When a sheet of InSbSTe2 [R3m] (1 layer) is calculated with r²SCAN+D3(BJ) (remark: doubtful), the ionization energy is 5.55 eV.
We ran rev-vdW-DF2 on a 2D slab of WMoTe4 [Pmma, orthorhombic] (3 layers) and found that its ionization energy is 4.95 eV.